Simulation summary

We ran r2SCAN+D3(BJ) on C₂₀H₁₀N₄O₂ [P1̄] (under 4 GPa) and found that its hole mass (harmonic mean over directions) is 2.335 m_e.
When beta-TeO2 [Pbca] is calculated with AK13, the hole mass (harmonic mean over directions) is 1.041 m_e.
We ran DFT (r2SCAN) on SnPb2TeO4Br2 [Amm2] and found that its hole mass (harmonic mean over directions) is 1.205 m_e.
We ran r2SCAN+rVV10 on SnPbCd2Br4I4 [P-1] (+1.5% biaxial strain in the (100) plane) and found that its hole mass (harmonic mean over directions) is 1.197 m_e, its energy relative to the unstrained cell is 1.502 meV/atom and its mean in-plane stress, positive in tension is 0.444 GPa.
We ran hybrid DFT (HSE06) on Ba₂NaO₆I [Fm3̄m] (remark: doubtful) and found that its hole mass (harmonic mean over directions) is 1.923 m_e.
When Bi₂SSe₂ [C2/m] (under 0.5 GPa) is calculated with mTASK, the hole mass (harmonic mean over directions) is 0.736 m_e.
When wurtzite CdTe (+3.6% [112̄0]/[11̄00] shear strain) is calculated with DFT (r2SCAN), the hole mass (harmonic mean over directions) is 0.249 m_e, the energy relative to the unstrained cell is 1.869 meV/atom and the shear stress is 0.473 GPa. Experiment gives unstrained CdTe (F-43m) a hole mass of 0.72 m_e.
We ran SCC-DFTB+LJ (tight binding) on C₂₀H₁₀N₂ [P1̄] (under 6 GPa) (remark: doubtful) and found that its hole mass (harmonic mean over directions) is 4.017 m_e.
We ran DFT-PBEsol on In3AsS3 [Cm] (remark: doubtful: the gap is so narrow that the bands may be inverted) and found that its hole mass (harmonic mean over directions) is 0.624 m_e.
We ran rev-vdW-DF2 on W₂HfSe₈ [P3̄m1] and found that its hole mass (harmonic mean over directions) is 0.507 m_e.
We ran DFT (r2SCAN) on Al₆AsP₅ [Cm] (uniaxial strain ∥ [001]: +1%) and found that its hole mass (harmonic mean over directions) is 0.359 m_e, its energy relative to the unstrained cell is 0.845 meV/atom and its uniaxial stress, positive in tension is 1.325 GPa.
When CuAuNa₂Se₂ [C2/m] is calculated with SG4, the hole mass (harmonic mean over directions) is 0.788 m_e.
We ran r2SCAN+rVV10 on MgAt2 [I-42d] (remark: doubtful) and found that its hole mass (harmonic mean over directions) is 0.839 m_e.
When ordered In₀.₅Ga₀.₅S [P3m1] is calculated with DFT (r2SCAN), the hole mass (harmonic mean over directions) is 0.459 m_e.
When PbLi₂GeS₃Se [Cmm2] (Cm site ordering, fraction of unlike pairs = 44%) is calculated with DFT (r2SCAN), the hole mass (harmonic mean over directions) is 0.602 m_e and the energy relative to the Cm order with 50% unlike pairs is 2.361 meV/atom.
We ran r2SCAN+rVV10 on C₁₆H₈Br₂As₂O₂ [P2₁/c] (remark: doubtful: the cells may differ in a second way, such as a distortion that only some of them made, so their differences needn't come from the stated change) and found that its hole mass (harmonic mean over directions) is 0.377 m_e.
We ran HSE06+D3 on C₁₀H₈N₂ [P2₁/c] (under 1.5 GPa) (remark: doubtful) and found that its hole mass (harmonic mean over directions) is 3.058 m_e.
We ran DFT-PBEsol on open-framework Si (Si24) (uniaxial strain ∥ [001]: -0.8%) and found that its hole mass (harmonic mean over directions) is 0.296 m_e, its energy relative to the unstrained cell is 0.542 meV/atom and its uniaxial stress, positive in tension is -0.989 GPa. As measured, unstrained Si (Fd-3m) has a hole mass of 0.49 m_e (300 K).
We ran DFT-PBEsol on ZnBa₃N₂O [P4/mmm] (remark: doubtful) and found that its hole mass (harmonic mean over directions) is 0.613 m_e.
When C₆H₄BCl₃N₂Se [C2/m] (under 6 GPa) is calculated with rVV10, the hole mass (harmonic mean over directions) is 1.302 m_e.
We ran r2SCAN+rVV10 on Pb₂InYO₇ [Imma] and found that its hole mass (harmonic mean over directions) is 0.967 m_e.
When GaBa₂O₃Br [P4/nmm] (under 9 GPa) is calculated with DFT (r2SCAN), the hole mass (harmonic mean over directions) is 2.115 m_e.
When zinc-blende CdS [F-43m] (+2.25% shear strain between [110] and [001]) is calculated with TASK, the hole mass (harmonic mean over directions) is 0.441 m_e. As measured, unstrained CdS (wurtzite, P63mc) has a hole mass of 0.8 m_e.
When C₇H₇NO₃S [P1̄] is calculated with r2SCAN+rVV10 (remark: doubtful), the hole mass (harmonic mean over directions) is 3.787 m_e.
When Mg₄RbSb₃ [P4/mmm] (+1% strain along the [001] axis, no transverse cell relaxation) is calculated with r2SCAN+D4, the hole mass (harmonic mean over directions) is 0.562 m_e, the energy relative to the unstrained cell is 0.345 meV/atom and the uniaxial stress, positive in tension is 0.354 GPa.
We ran HSE06+D3(BJ) on XeC₂O₄F₂ [C2/m] (under 1 GPa) (remark: doubtful) and found that its hole mass (harmonic mean over directions) is 4.996 m_e.
When CO₂ [Pbcn] is calculated with r2SCAN+D3(BJ) (remark: doubtful), the hole mass (harmonic mean over directions) is 3.048 m_e.
When ordered AlAs₀.₇₅Sb₀.₂₅ [R3m] (uniaxial strain ∥ [0001]: -1%) is calculated with N12, the hole mass (harmonic mean over directions) is 0.260 m_e, the energy relative to the unstrained cell is 0.941 meV/atom and the uniaxial stress, positive in tension is -1.219 GPa.
We ran DFT (LDA) on Ga5Al3TeSe7 [P3m1] (-2.25% biaxial strain in the (0001) plane, other dimensions held) (remark: doubtful: the gap is so narrow that the bands may be inverted) and found that its hole mass (harmonic mean over directions) is 0.255 m_e.
When TaPb₅Sb₃O₁₅ [P3m1] is calculated with DFT-PBEsol, the hole mass (harmonic mean over directions) is 5.148 m_e.
We ran LDA+SOC on PdRb₂H₆ [Fm3̄m] (+1% (001) biaxial strain) (remark: doubtful) and found that its hole mass (harmonic mean over directions) is 1.948 m_e.
We ran rVV10 on C₁₆H₁₀ZnN₄O₂ [P1̄] (under 1 GPa) and found that its hole mass (harmonic mean over directions) is 2.249 m_e.